Simulation summary

L12 Pt3Ti was studied in PBE, where its frequency of the lowest Γ-point optical mode (negative values denote imaginary frequencies) equals 101.3 1/cm.

Within r2SCAN, Hf2ZrTiO8 in C222 (+1.5% biaxial strain in the (001) plane) is found to have a frequency of the lowest Γ-point optical mode (negative values denote imaginary frequencies) of 103.5 1/cm.